Calculated properties

S-doped GaAlAs2 (P-4m2, 3.12% of As sites substituted, 6.8×10²⁰ cm⁻³), ordered alloy, periodic array of neutral dopants, at the undoped r2SCAN lattice, site symmetry mm2 by DFT (r2SCAN) (remark: not checked against measurements) → average S nearest-neighbor distance 2.478 Å, minimum nearest-neighbor bond length d_min of S 2.400 Å, longest S nearest-neighbor bond length 2.557 Å, S off-center displacement 0.03 Å, mean nearest-neighbour distance at the substitution site in the pristine host 2.457 Å